Calculated properties

formula & symmetry & theory & average Bader charge of Sr [e] & average Bader charge of Ir [e] & average Bader charge of Au [e] & average Bader charge of N [e] \\
\hline
AuIrSr2N & P4/mmm & DFT-r2SCAN & 1.41 & -0.33 & -1.16 & -1.34 \\